At the DFT (PBE) level, a neutral Nb vacancy in TaNbAl6 (P4/mmm) (32-atom cell) shows an average nearest-neighbor outward relaxation at the defect site of -0.018 Å and a largest host-atom relaxation distance of 0.112 Å.
At the DFT (PBEsol) level, a neutral In-on-Au antisite defect in LiAuCuIn (F-43m, No. 216) (32-atom cell) shows an average nearest-neighbor outward relaxation at the defect site of 0.031 Å and a largest host-atom relaxation distance of 0.068 Å.
According to DFT (PBEsol), a neutral Zn vacancy defect in zinc germanium nitride (R3m, No. 160) (under -0.8% of biaxial strain in the (0001) plane (on the ordered crystal's own axes), 28-atom cell) has an average nearest-neighbor outward relaxation at the defect site of -0.012 Å and a largest host-atom relaxation distance of 0.075 Å.
According to DFT (PBEsol), a neutral Pt-on-Ge antisite defect in platinum digermanide (Pnnm, No. 58) (24-atom cell) has an average nearest-neighbor outward relaxation at the defect site of 0.105 Å and a largest host-atom relaxation distance of 0.274 Å.
At the DFT (PBEsol) level, a neutral lattice vacancy in beryllium (P63/mmc, No. 194) (72-atom cell) shows an average nearest-neighbor outward relaxation at the defect site of -0.016 Å and a largest host-atom relaxation distance of 0.037 Å.
According to rev-vdW-DF2, a neutral Mo-on-Ta antisite defect in MoTaTe4 (P-6m2, No. 187) (24-atom cell) has an average nearest-neighbor outward relaxation at the defect site of -0.046 Å.
At the r2SCAN meta-GGA level, a neutral N vacancy (next to 6 Ti) in ZrTi4N5 (C2/m) (30-atom cell) shows an average nearest-neighbor outward relaxation at the defect site of 0.103 Å and a largest host-atom relaxation distance of 0.105 Å.
At the DFT (PBE) level, a neutral W-on-Nb antisite defect in WNb2 (P-3m1, No. 164) (under +1% of biaxial strain in the (0001) plane ({111} on the underlying cubic axes), 27-atom cell) shows an average nearest-neighbor outward relaxation at the defect site of -0.021 Å and a largest host-atom relaxation distance of 0.029 Å.
At the DFT (PBEsol) level, a neutral Al vacancy defect (site 1 of 3) in Al7Te10 (R32, No. 155) (34-atom cell) shows an average nearest-neighbor outward relaxation at the defect site of -0.181 Å and a largest host-atom relaxation distance of 1.343 Å.
According to DFT (PBE), a neutral N vacancy (next to 2 Al, 3 Sc and 1 Y) in Y2Sc2AlN5 (Cm) (30-atom cell) has an average nearest-neighbor outward relaxation at the defect site of 0.095 Å and a largest host-atom relaxation distance of 0.139 Å.
According to DFT (PBEsol), a neutral Zn vacancy defect (site 1 of 4) in Mg3Zn4S6Se (P1, No. 1) (28-atom cell) has an average nearest-neighbor outward relaxation at the defect site of -0.027 Å and a largest host-atom relaxation distance of 0.115 Å.
According to DFT (PBE), a neutral Sn vacancy in SnSi5 (P2/m) (24-atom cell) has an average nearest-neighbor outward relaxation at the defect site of -0.544 Å and a largest host-atom relaxation distance of 1.296 Å.
According to DFT (PBEsol), a neutral Ge vacancy defect (site 2 of 3) in SnGe3Si8 (P3m1, No. 156) (36-atom cell) has an average nearest-neighbor outward relaxation at the defect site of -0.411 Å and a largest host-atom relaxation distance of 0.647 Å.
According to DFT (PBE), a neutral lattice vacancy in cobalt (I4/mmm, No. 139) (under +2.4% of biaxial strain in the (001) plane, 27-atom cell) has an average nearest-neighbor outward relaxation at the defect site of 0.001 Å and a largest host-atom relaxation distance of 0.045 Å.
According to DFT (PBEsol), a neutral lattice vacancy in alpha-tin (32-atom cell) has an average nearest-neighbor outward relaxation at the defect site of -0.656 Å and a largest host-atom relaxation distance of 0.656 Å.
At the DFT (PBEsol) level, a neutral Nb vacancy defect in TiNbCo4 (F-43m, No. 216) (24-atom cell) shows an average nearest-neighbor outward relaxation at the defect site of -0.054 Å and a largest host-atom relaxation distance of 0.353 Å.
At the r2SCAN meta-GGA level, a neutral Si-on-Ge antisite defect in Si7Ge (Cm, No. 8) (32-atom cell) shows an average nearest-neighbor outward relaxation at the defect site of -0.030 Å and a largest host-atom relaxation distance of 0.038 Å.
At the DFT (PBE) level, a neutral Ga-on-La antisite defect in LaYAlGaO6 (R3, No. 146) (40-atom cell) shows an average nearest-neighbor outward relaxation at the defect site of -0.393 Å and a largest host-atom relaxation distance of 0.396 Å.
At the rev-vdW-DF2 level, a neutral W-on-Te antisite defect (site 1 of 4) in W3MoSe4Te4 (P3m1, No. 156) (36-atom cell) shows an average nearest-neighbor outward relaxation at the defect site of -0.190 Å and a largest host-atom relaxation distance of 0.191 Å.
According to DFT (PBEsol), a neutral In vacancy defect (site 1 of 2) in In2AlGaS6 (R3, No. 146) (30-atom cell) has an average nearest-neighbor outward relaxation at the defect site of -0.145 Å and a largest host-atom relaxation distance of 0.974 Å.
At the DFT (PBE) level, a neutral Cd vacancy defect in ZnCd3O4 (P-43m, No. 215) (32-atom cell) shows an average nearest-neighbor outward relaxation at the defect site of 0.195 Å and a largest host-atom relaxation distance of 0.204 Å.
At the DFT (PBE) level, a neutral Si vacancy (site 3 of 5) in Ge2Si5C (Pm) (32-atom cell) shows an average nearest-neighbor outward relaxation at the defect site of 0.250 Å and a largest host-atom relaxation distance of 0.644 Å.
At the DFT (PBE) level, a neutral Nb vacancy defect in Li2TaNbO6 (R3, No. 146) (40-atom cell) shows an average nearest-neighbor outward relaxation at the defect site of 0.285 Å and a largest host-atom relaxation distance of 0.801 Å.
According to DFT (PBE), a neutral Zr-on-Si antisite defect (site 2 of 2) in HfZrSi2O8 (I-4m2, No. 119) (36-atom cell) has an average nearest-neighbor outward relaxation at the defect site of 0.244 Å and a largest host-atom relaxation distance of 0.270 Å.
According to r2SCAN meta-GGA, a neutral Ti-on-Zr antisite in Ba2ZrTiO6 (Fm-3m) (40-atom cell) has an average nearest-neighbor outward relaxation at the defect site of -0.075 Å and a largest host-atom relaxation distance of 0.159 Å.
According to DFT (PBE), a neutral As vacancy defect in NaCuAs (P63/mmc, No. 194) (24-atom cell) has an average nearest-neighbor outward relaxation at the defect site of 0.351 Å and a largest host-atom relaxation distance of 0.351 Å.
According to DFT-LDA, a neutral Ag vacancy defect in TiAg (P4/nmm, No. 129) (32-atom cell) has an average nearest-neighbor outward relaxation at the defect site of -0.032 Å and a largest host-atom relaxation distance of 0.047 Å.
According to DFT (PBEsol), a neutral N vacancy defect (site 2 of 8) in SiGe5N8 (Pm, No. 6) (28-atom cell) has an average nearest-neighbor outward relaxation at the defect site of -0.131 Å and a largest host-atom relaxation distance of 0.324 Å.
At the rev-vdW-DF2 level, a neutral Se-on-W antisite defect (next to 3 S and 3 Se) in W2SSe3 (P3m1, No. 156) (24-atom cell) shows an average nearest-neighbor outward relaxation at the defect site of 0.086 Å and a largest host-atom relaxation distance of 0.166 Å.
According to DFT (PBEsol), a neutral Ca vacancy defect (4-fold site) in Ca2AsCl (P3m1, No. 156) (under +1.5% of biaxial strain in the (0001) plane (on the ordered crystal's own axes), 36-atom cell) has an average nearest-neighbor outward relaxation at the defect site of -0.001 Å and a largest host-atom relaxation distance of 0.126 Å.
According to rev-vdW-DF2, a neutral Te vacancy (next to 6 Ge) in ScGe2SbTe5 (P3m1) (36-atom cell) has an average nearest-neighbor outward relaxation at the defect site of -0.103 Å and a largest host-atom relaxation distance of 0.183 Å.
At the PBE+D3(BJ) level, a neutral In-on-Se antisite defect in beta-indium monoselenide (P63/mmc, No. 194) (32-atom cell) shows an average nearest-neighbor outward relaxation at the defect site of -0.066 Å and a largest host-atom relaxation distance of 0.113 Å.